First-principles data

crystal & method & remark & calculated E_g of the dielectric [eV] \\
\hline
amorphous BaTiO3 on 4H-SiC & dielectric-dependent PBE0 & a learned potential made the glass & 5.89 \\